Computed values

r2SCAN+U predicts that tetragonal NiO4Ta (space group I4_1md, No. 109) has a bandgap pressure coefficient α_P of 17.4 meV/GPa, a computed band-gap deformation potential dE_g/d ln V of -3.29 eV, a computed derivative of the smallest direct gap with respect to ln V of -3.61 eV, a volume dependence of the magnetic moment, ∂ln m/∂ln V of 1.63 and a bulk modulus −V(∂P/∂V) of 189 GPa.
r²SCAN gives rhombohedral CaLa3Ni14 (space group R3m, No. 160) a plasma energy of 2.37 eV, a root mean square (RMS) electron velocity on the Fermi surface of 2.08 ×10⁵ m/s, a bulk resistivity × electron mean free path of 20.7 ×10⁻¹⁶ Ω m², a lowest plasma frequency ω_p of 1.98 eV, a highest plasma frequency ω_p in any direction of 2.54 eV and an electrical resistivity times electron mean free path (ρ·λ) for transport along the best axis of 18.1 ×10⁻¹⁶ Ω m².